| crystal | case | functional | remark | initial-state O 1s binding energy relative to the average for oxygen in the defect-free film [eV] | initial-state O 1s core-level shift (CLS) from the same atom's binding energy in the pristine structure [eV] |
|---|---|---|---|---|---|
| a-InGaZnO<sub>4</sub> model prepared by cooling at 270 K/ps | O atom (bonded to 2 In and 2 Zn; 3.64 Å from the defect) at interstitial H (charge +1; as a hydroxyl; nearest metals In at 2.6 Å, In at 2.7 Å, In at 2.8 Å, Ga at 2.8 Å and Zn at 2.9 Å) | r2SCAN | not checked against measurements; a learned potential made the glass; includes a lasting rearrangement of the glass; without the cell's charged background, about 0.2 eV higher per unit of positive charge; with the core hole its sign may differ | 0.22 | -0.01 |
| amorphous phase of In-Ga-Zn-O with 5:1:6 cation stoichiometry | O atom (bonded to 1 In and 3 Zn; 2.82 Å from the defect) at interstitial H (charge -1; as a hydroxyl; nearest metals Zn at 2.1 Å, In at 2.4 Å, Zn at 2.5 Å, Zn at 2.6 Å and Zn at 2.9 Å) | r2SCAN | not checked against measurements; a learned potential made the glass; the structure isn't a minimum in HSE06; it may ionize in a larger cell; metals trap two of the electrons, and in HSE06 such forms are almost never as stable as charge +1; includes a lasting rearrangement of the glass; without the cell's charged background, about 0.2 eV higher per unit of positive charge; with the core hole its sign may differ | -0.12 | 0.19 |